r2SCAN+rVV10 gives Y2SbSe in Pmmn a band center ε_4p − E<sub>F</sub> of occupied Se states of -5.08 eV.
r2SCAN predicts that monoclinic HfP<sub>4</sub>ScZr<sub>2</sub> in P2/m has a band center ε_3p − E<sub>F</sub> of occupied P states of -4.03 eV.